Calculated properties

1. Mn2CoSb [Imm2, orthorhombic]: r2SCAN meta-GGA enthalpy of formation 0.0 eV/atom